DFT results

initially bare RuAl(110), after adsorbing 4.0 O per nm², removal of one surface atom as Ru(g), 1.00 nm² cell by RPBE//r2SCAN+rVV10 (remark: not checked against measurements; an upper bound; r2SCAN+rVV10's magnetism here may be an artefact; this coverage is unstable against its neighbours, or a lower structure was missed) → lowest removal energy found among the sites, with any ligands supplied by the surface 6.23 eV
initially clean InP(110) after adsorption of 10.9 Cl atoms per nm², removal of one surface atom as InCl2(g), 1.47 nm² cell by HSE06//r2SCAN+rVV10 (remark: not checked against measurements; a rebuilt layer, which a real surface needn't reach; an upper bound) → lowest removal energy found among the sites, with any ligands supplied by the surface 2.41 eV
HCl-treated amorphous Al2O3 (bare before treatment, 7.2 HCl/nm² adsorbed), removal of one surface atom as H2O(g), 1.11 nm² cell by RPBE//r2SCAN+rVV10 (remark: not checked against measurements; a rebuilt layer, which a real surface needn't reach; an upper bound; one patch of a glass that a learned potential made) → lowest removal energy found among the sites, with any ligands supplied by the surface 0.79 eV
Si(100)-(2×1), with one H on each dimer atom, after adsorbing 1.7 HF per nm², removal of one surface atom as SiF2(g), 1.18 nm² cell by RPBE//r2SCAN+rVV10 (remark: not checked against measurements; a rebuilt layer, which a real surface needn't reach; an upper bound) → lowest removal energy found among the sites, with any ligands supplied by the surface 2.35 eV
initially bare amorphous InGaZnO4, after replacing 3.4 O per nm² by 2 F each, removal of one surface atom as ZnF2(g), 1.16 nm² cell by RPBE//r2SCAN+rVV10 (remark: not checked against measurements; a rebuilt layer, which a real surface needn't reach; an upper bound; one patch of a glass that a learned potential made) → lowest removal energy found among the sites, with any ligands supplied by the surface 2.33 eV
initially bare Al(100), after adsorbing 0.8 Cl per nm², removal of one surface atom as AlCl(g), 1.27 nm² cell by RPBE//r2SCAN+rVV10 (remark: not checked against measurements; an upper bound) → lowest removal energy found among the sites, with any ligands supplied by the surface 1.57 eV
Si0.5Ge0.5(100)-(2×1), with one H on each dimer atom, after replacing 6.5 H per nm² by Br, removal of one surface atom as GeBr4(g), 1.23 nm² cell by r2SCAN+rVV10 (remark: not checked against measurements; an upper bound; one random arrangement of the alloy) → lowest removal energy found among the sites, with any ligands supplied by the surface 6.90 eV
bare Cu(111) following fluorine adsorption, 18.2 × 10¹⁴ cm⁻² F added, removal of one surface atom as Cu(g), 0.66 nm² cell by rev-vdW-DF2//r2SCAN+rVV10 (remark: not checked against measurements; a rebuilt layer, which a real surface needn't reach; an upper bound) → lowest removal energy found among the sites, with any ligands supplied by the surface 3.45 eV
reconstructed fluorinated monoclinic HfO2(-111) surface bearing F, after replacement of 1.5 O atoms per nm² with 2 F each, removal of one surface atom as HfF4(g), 1.31 nm² cell by RPBE//r2SCAN+rVV10 (remark: not checked against measurements; a rebuilt layer, which a real surface needn't reach; an upper bound) → lowest removal energy found among the sites, with any ligands supplied by the surface 1.19 eV
O-substituted monolayer MoS2 with 11.5 S atoms per nm² replaced, removal of one surface atom as MoO3(g), 1.40 nm² cell by rev-vdW-DF2//r2SCAN+rVV10 (remark: not checked against measurements; an upper bound) → lowest removal energy found among the sites, with any ligands supplied by the surface 10.29 eV
previously adsorbate-free (110) face of GaAs loaded with 6.7 HF per square nanometer, removal of one surface atom as GaF(g), 1.35 nm² cell by RPBE//r2SCAN+rVV10 (remark: not checked against measurements; an upper bound) → lowest removal energy found among the sites, with any ligands supplied by the surface 1.93 eV
initially clean NiAl(110) after adsorption of 8.7 O atoms per nm², removal of one surface atom as NiO(g), 0.92 nm² cell by RPBE//r2SCAN+rVV10 (remark: not checked against measurements; a rebuilt layer, which a real surface needn't reach; an upper bound; r2SCAN+rVV10's magnetism here may be an artefact) → lowest removal energy found among the sites, with any ligands supplied by the surface 6.00 eV